NiRu$_{2}$Ta$_{3}$ in Cmmm by r2SCAN meta-GGA => plasma frequency ω$_{p}$ 2.85 eV, RMS Fermi velocity 3.00 ×10⁵ m/s, λ × ρ$_{0}$ 20.0 ×10⁻¹⁶ Ω m², smallest principal plasma frequency 2.10 eV, highest plasma frequency ω$_{p}$ in any direction 3.43 eV, resistivity–mean free path product along the best axis 14.2 ×10⁻¹⁶ Ω m²